- Mg2AgGaTe4 in I-42m, +4.5% uniaxial strain along [001]: hybrid DFT (HSE06) min. optical phonon freq. at Γ (imag. as negative) 43.35 cm-1
- Cd4 S1 Se1 Te2 in P4̄2m, +2.25% shear strain between [001] and [100]: Stillinger-Weber (force field) min. optical phonon freq. at Γ (imag. as negative) 78.40 cm-1
- Cu2 In1 Mg3 in P4/mmm, on the lattice of Mg3Au2In: DFT-PBEsol min. optical phonon freq. at Γ (imag. as negative) 61.48 cm-1
- Cl4 Cu1 Ga1 in I4̄, +1% biaxial strain in the (001) plane: DFT (r2SCAN) min. optical phonon freq. at Γ (imag. as negative) 56.51 cm-1, average high-frequency dielectric constant 3.106, directionally averaged long-wavelength refractive index 1.762, birefringence Δn (ne − no) 0.062